With r2SCAN ΔSCF on r2SCAN+rVV10 geometries, we obtain for a surface Ru atom (bonded to 6 Al and 4 Ru, and to C of the adsorbate; 0.1 Å above the adsorbate-free surface's top heavy atom; one of 2 alike) beside reacted tricarbonyl(2,3-dimethylbutadiene)ruthenium (split into C8H10O2Ru (on Al and Ru) and CO (on Ru)) on bare, unpassivated (110) RuAl (surface coverage 1.00 nm⁻²) (remark: its lab check passed, but had no case like this; other products may be lower) a Ru 3d5/2 relative binding energy (substrate line set to zero) of 0.03 eV, a Ru 3d5/2 core-level shift excluding final-state screening, relative to the same line of the substrate of 0.04 eV and a final-state component of the Ru 3d5/2 CLS (referenced to the substrate line) of -0.01 eV.